Simulation summary

According to MS2, LiMgNdHg intermetallic [#216] (remark: not the ground state) has a calculated energy band gap of 0.00 eV. According to PBE, NbTi2MoN4 (niobium titanium molybdenum nitride) [#123] has a DOS within ~0.2 eV of E_F of 0.539 states/eV per atom. At the HSE06 level, Li2 O6 Te1 Zr1 [#146] shows a calculated lowest direct bandgap of 5.115 eV. At the LDA level, α-alane (AlH3) (-1.6% biaxial strain in the (0001) plane) (remark: without LO-TO splitting) shows a highest phonon wavenumber at q = 0 (without LO–TO splitting) of 1896 cm-1.